First-principles data

In<sub>2</sub>ZnLaMg [I-4m2] was studied in PBEsol+D3(BJ), where its formation energy equals -0.35 eV per atom. Within revTPSS, Ru<sub>2</sub>W<sub>3</sub>NbC<sub>3</sub> [P3m1] (remark: doubtful: it includes the strain energy of another functional's geometry) is found to have a formation energy of 0.07 eV per atom. Within OFR2, CuNi<sub>2</sub>Ti [P4/mmm] is found to have a formation energy of -0.30 eV per atom. Within MACE-MPA-0 (machine-learned potential), ZnNa<sub>2</sub>SiSe<sub>4</sub> [I-42m] is found to have a formation energy of -0.80 eV per atom. ordered Sn<sub>0.5</sub>Ge<sub>1.5</sub>C [P3m1] was studied in r²SCAN, where its formation energy equals 0.63 eV per atom. Within GGA-PBEsol, Ga2AlBN4 [P-42m] is found to have a formation energy of -0.84 eV per atom. Within r²SCAN+D3(BJ)-ATM, TiZrMgO<sub>5</sub> [Cmc2<sub>1</sub>] is found to have a formation energy of -3.40 eV per atom. Within WC, Sn<sub>2</sub>Cd<sub>2</sub>S<sub>3</sub>Se [Cm] (remark: doubtful: it includes the strain energy of another functional's geometry) is found to have a formation energy of -0.49 eV per atom. Within RPA@PBEsol, AgCoP [F-43m] (remark: doubtful: it includes the strain energy of another functional's geometry) is found to have a formation energy of 0.26 eV per atom. Within r²SCAN, Mo<sub>2</sub>LaCsO<sub>8</sub> [P-3m1] is found to have a formation energy of -2.60 eV per atom. Within LAK, Al<sub>5</sub>Hf [Cmmm] (remark: doubtful: it includes the strain energy of another functional's geometry) is found to have a formation energy of -0.20 eV per atom. zirconium diantimonide [P4/nmm] was studied in GGA-PBEsol, where its formation energy equals -0.56 eV per atom. Within r²SCAN, LaCu2BiO2Te2 [P4mm] is found to have a formation energy of -1.33 eV per atom. Measurements on YAlO3 (perovskite, Pnma) find a formation enthalpy of -1813.4 kJ/mol (298 K). yttrium orthoaluminate [P2<sub>1</sub>/m] was studied in MACE-MPA-0 (machine-learned potential), where its formation energy equals -3.44 eV per atom. Within HSE, GaAu<sub>2</sub> [P6<sub>3</sub>/mmc] is found to have a formation energy of -0.10 eV per atom. Within GGA-PBEsol, AgSrSi [P6<sub>3</sub>/mmc] is found to have a formation energy of -0.35 eV per atom. Within r²SCAN+D3(BJ)-ATM, CaSnN₂ [I4̄2d] is found to have a formation energy of -0.61 eV per atom. Ga3AlSb2As2 [Pmm2] was studied in PET-MAD-S 1.6 (machine-learned potential), where its formation energy equals -0.33 eV per atom. silver phosphide [Pmmn] was studied in r²SCAN-L, where its formation energy equals 0.17 eV per atom. Cu<sub>2</sub>AgMg [P4/mmm] was studied in r²SCAN, where its formation energy equals -0.01 eV per atom. RuAsSe [P2<sub>1</sub>/c] was studied in vdW-DF3-opt1 (remark: doubtful: it includes the strain energy of another functional's geometry), where its formation energy equals -0.42 eV per atom. Within MACE-MPA-0 (machine-learned potential), DySc4 [I4/mmm] is found to have a formation energy of 0.05 eV per atom. Within WC, NiTiNb<sub>2</sub> [P4mm] (remark: doubtful: it includes the strain energy of another functional's geometry) is found to have a formation energy of -0.10 eV per atom. Within HSE, Pb4CdSe2Te3 [R3m] is found to have a formation energy of -0.50 eV per atom.